crystal	space group	case	method	remark	result
AlTaO₄	Cmmm	+3.6% shear strain between [100] and [001]	WC	without LO-TO splitting	highest optical phonon frequency at Γ 847 cm-1
ZrHfO4	P-4m2	-	r²SCAN	doubtful: it includes the strain energy of another functional's geometry	formation energy -3.82 eV atom⁻¹